Computed values

ReSi5N8 (P1, No. 1), intermediate pair configuration
functional: WC
calculated gap between filled and empty levels: 0.485 eV

ordered GaAs0.75Sb0.25 (I-42m, No. 121)
functional: WC
calculated gap between filled and empty levels: 0.155 eV

Na5GaGe2 (P21/m), Pb substituting for Ga, 1 in 4
functional: AM05
calculated gap between filled and empty levels: 0.000 eV

Bi3Te2Se (P-3m1, No. 164), point defect Mo_{Bi} (site 2 of 3), 1 of 18 replaced
functional: rVV10
calculated gap between filled and empty levels: 0.000 eV

P2Se (P21/m, No. 11), point defect Si_{P} (next to 3 P), 1 of 16 replaced
functional: DFT (LDA)
calculated gap between filled and empty levels: 0.000 eV

YAsS (Pnma)
functional: vdW-DF3-opt2
calculated gap between filled and empty levels: 0.103 eV

ZrSn3S4Se4 (C2/m), As substituting for S (next to 3 Sn), 25% As
functional: DFT (LDA)
calculated gap between filled and empty levels: 0.000 eV

Cd4Hg3S6Se (Cm, No. 8), point defect Ga_{Cd} (site 4 of 4), 25% Ga-doped
functional: DFT (LDA)
calculated gap between filled and empty levels: 0.000 eV

cinnabar-type mercury(II) selenide, point defect B_{Hg}, 1 of 12 replaced
functional: DFT-HSE06
calculated gap between filled and empty levels: 0.000 eV

Mg2CdZnO4 (I-42m, No. 121), point defect Cu_{Cd}, 1 of 8 replaced
functional: HSEsol
calculated gap between filled and empty levels: 2.716 eV
net spin moment of the cell: 1 μB
largest spin moment on one atom: 0.772 μB

hexagonal digallium trisulfide, point defect As_{S} (site 1 of 3), 1 of 18 replaced
functional: DFT-HSE06
remark: doubtful
calculated gap between filled and empty levels: 1.110 eV

double perovskite LiLa2RuO6, neutral point defect H_{i}, 40 atoms/cell
functional: HISS
remark: not the ground state
calculated gap between filled and empty levels: 1.998 eV
net spin moment of the cell: 11 μB
largest spin moment on one atom: 1.940 μB

CsLi2BiBr6 (R-3, No. 148), point defect Ni_{Li}, 1 of 6 replaced
functional: DD-r²SCANH
calculated gap between filled and empty levels: 2.829 eV
net spin moment of the cell: 1 μB
largest spin moment on one atom: 0.971 μB

CaAsN (P21/m, No. 11), neutral point defect V_{As}, 48 atoms/cell
functional: DFT-r2SCAN
remark: doubtful: the moment doesn't fit the electron count, so bands are partly filled on this k-mesh
calculated gap between filled and empty levels: 0.000 eV

InGa3PAs3 (P1), Pb substituting for Ga (next to 3 As and 1 P), 1 in 12
functional: DFT (LDA)
calculated gap between filled and empty levels: 0.000 eV

ordered Sn0.375Ge0.4375Si0.1875 (Pm, No. 6), neutral point defect Ge_{Si} (site 2 of 3), 32 atoms/cell
functional: DFT-HSE06
calculated gap between filled and empty levels: 0.000 eV

ordered ReSe0.5Te1.5 (P-1, No. 2), neutral point defect Re_{i}, 36 atoms/cell
functional: DFT-PBEsol
calculated gap between filled and empty levels: 0.000 eV

calcium pyroniobate (Fd-3m, No. 227), point defect Cu_{Ca}, 1 of 8 replaced
functional: DFT-HSE06
calculated gap between filled and empty levels: 2.656 eV
net spin moment of the cell: 1 μB
largest spin moment on one atom: 0.749 μB

ilmenite nickel titanium trioxide, point defect Nb_{Ti}, 1 of 8 replaced
functional: r²SCAN0
remark: not the ground state
calculated gap between filled and empty levels: 0.000 eV
net spin moment of the cell: 15 μB
largest spin moment on one atom: 1.757 μB

In3As2Sb (Pmm2, No. 25), neutral point defect V_{In} (site 3 of 4), 24 atoms/cell
functional: DFT-PBEsol
calculated gap between filled and empty levels: 0.000 eV

In3Al3P2Sb4 (P1), neutral Sb vacancy (site 3 of 4), 24-atom cell
functional: DFT-HSE06
calculated gap between filled and empty levels: 0.000 eV

Zr2SnSiTe2 (P-4m2, No. 115)
functional: DFT-r2SCAN
calculated gap between filled and empty levels: 0.000 eV

rock-salt PbSe (Fm-3m), Ca substituting for Pb, 1 in 16
functional: SG4
calculated gap between filled and empty levels: 0.139 eV

SrVO3 (P21/m, No. 11), point defect Bi_{V}, 1 of 6 replaced
functional: DFT-HSE06
calculated gap between filled and empty levels: 1.950 eV
net spin moment of the cell: 4 μB
largest spin moment on one atom: 0.792 μB

Mg2Cd4HgSe7 (R3m, No. 160), point defect As_{Se} (site 3 of 7), 1 of 28 replaced
functional: sX-LDA
calculated gap between filled and empty levels: 0.000 eV

MgBi4O8 (P1, No. 1), point defect As_{Bi} (site 3 of 4), 1 of 8 replaced
functional: r²SCAN0
calculated gap between filled and empty levels: 3.233 eV

Ge5Si3 (Amm2), neutral Ge vacancy (site 1 of 4), 48-atom cell
functional: DFT-HSE06
calculated gap between filled and empty levels: 0.000 eV

marrite (AgPbAsS3), point defect I_{S} (3-fold site), 1 of 12 replaced
functional: DFT (LDA)
calculated gap between filled and empty levels: 0.000 eV

La3CrAlS7 (P63, No. 173), point defect As_{S} (site 1 of 3), 1 of 14 replaced
functional: HISS
remark: doubtful: the run may have ended in a false, metastable or unconverged electronic or spin state
calculated gap between filled and empty levels: 0.000 eV

TaNb7As3P5 (C2, No. 5), point defect Ti_{Nb} (site 2 of 4), 1 of 14 replaced
functional: DFT-HSE06
calculated gap between filled and empty levels: 0.000 eV

HgZn4S2Te3 (R3m, No. 160), neutral point defect Te_{Hg}, 40 atoms/cell
functional: DFT (LDA)
calculated gap between filled and empty levels: 0.000 eV

ordered Hf0.5Ti0.5Se2 (P-3m1, No. 164), point defect Sc_{Hf}, 1 of 6 replaced
functional: r²SCAN+D3(BJ)-ATM
calculated gap between filled and empty levels: 0.000 eV